| Formula | Symmetry | Theory | Incompressibility [GPa] |
|---|---|---|---|
| ScInSi2O7 | C2 | DFT-PBEsol | 164 |
| SrAl2Ga2 | P-3m1, trigonal | DFT-r2SCAN | 48 |
| SrCaCd4P4 | C2/m, monoclinic | DFT-PBEsol | 62 |
| ZnCd3Se4 | Cm, monoclinic | DFT-PBEsol | 54 |